Computed values

compound; theory; remark; result
CH3O* → CH3* + O* on Ru(10-15); RPBE//rev-vdW-DF2; -; transition-state energy relative to the adsorbed reactant 1.47 eV
SiHBr3* → SiHBr2* + Br* on Mo(110); rev-vdW-DF2; "this method missed its lab check; it probably has a faster way to split"; "transition-state energy relative to the adsorbed reactant 0.00 eV; transition-state energy referenced to the vapour-phase reactant -1.01 eV"